Simulation summary

Crystal; Space group; System; Functional; Remark; Result
cubic diamond (C); -; substitutional Y, most favourable atomic arrangement for each defect charge; HSE06; -; diagonal component of the isotropic elastic dipole tensor, P_11 = P_22 = P_33 (charge state -1, E_F at VBM, positive for lattice expansion) 50.5 eV
diamond cubic Si; Fd-3m; interstitial Zn, in the lowest form on its migration path; PBEsol; the same calculation in r2SCAN missed its lab check; triply degenerate eigenvalue of the elastic dipole tensor (q = 0, > 0 for dilatation of the crystal) 5.1 eV
CsCl-type NiAl; -; substitutional Mo on the Ni site; PBEsol; not checked against measurements; diagonal component of the isotropic elastic dipole tensor, P_11 = P_22 = P_33 (positive for lattice expansion) 8.4 eV
B2 RuAl; #221; substitutional Cu on the Ru site; PBEsol; not checked against measurements; diagonal component of the isotropic elastic dipole tensor, P_11 = P_22 = P_33 (positive for lattice expansion) -1.0 eV
cubic Ni; #225; substitutional Fe; PBEsol; the same calculation in RPBE missed its lab check; diagonal component of the isotropic elastic dipole tensor, P_11 = P_22 = P_33 (positive for lattice expansion) 1.1 eV
cubic TiC; -; substitutional Rh on the Ti site; PBEsol; not checked against measurements; diagonal component of the isotropic elastic dipole tensor, P_11 = P_22 = P_33 (positive for lattice expansion) -0.8 eV
cubic Au; #225; substitutional Sn; PBEsol; this method missed its lab check; diagonal component of the isotropic elastic dipole tensor, P_11 = P_22 = P_33 (positive for lattice expansion) 5.7 eV
fcc Rh; -; substitutional Ge; RPBE; the same calculation in PBEsol missed its lab check; diagonal component of the isotropic elastic dipole tensor, P_11 = P_22 = P_33 (positive for lattice expansion) 0.7 eV
cubic W; #229; substitutional Re; PBEsol; this method missed its lab check; diagonal component of the isotropic elastic dipole tensor, P_11 = P_22 = P_33 (positive for lattice expansion) -2.2 eV
fcc Cu; -; C interstitial, at the lowest point of the migration energy curve; r2SCAN; the same calculation in PBEsol missed its lab check; diagonal component of the isotropic elastic dipole tensor, P_11 = P_22 = P_33 (positive for lattice expansion) 9.5 eV
diamond-cubic Ge; #227; K interstitial, at the lowest point of the migration energy curve; r2SCAN; this method missed its lab check; diagonal component of the isotropic elastic dipole tensor, P_11 = P_22 = P_33 (charge state +1, E_F at VBM, positive for lattice expansion) 14.6 eV
zincblende GaAs; -; Ru interstitial, most favourable atomic arrangement for each defect charge; DD-r2SCAN; -; diagonal component of the isotropic elastic dipole tensor, P_11 = P_22 = P_33 (charge state +2, E_F at VBM, positive for lattice expansion) 3.4 eV
cubic BAs; #216; Li interstitial, at the lowest point of the migration energy curve; HSE06; not checked against measurements; diagonal component of the isotropic elastic dipole tensor, P_11 = P_22 = P_33 (charge state +1, E_F at VBM, positive for lattice expansion) 6.5 eV
cubic Mo; #229; substitutional Be; r2SCAN; the same calculation in PBEsol missed its lab check; diagonal component of the isotropic elastic dipole tensor, P_11 = P_22 = P_33 (positive for lattice expansion) -8.5 eV
zincblende SiGe; -; Ca interstitial, atomically ordered alloy, minimum-energy site along the migration pathway; r2SCAN; not checked against measurements; diagonal component of the isotropic elastic dipole tensor, P_11 = P_22 = P_33 (charge state +2, E_F at VBM, positive for lattice expansion) 14.6 eV
fcc Ir; -; substitutional Mg; r2SCAN; the same calculation in PBEsol missed its lab check; diagonal component of the isotropic elastic dipole tensor, P_11 = P_22 = P_33 (positive for lattice expansion) 1.5 eV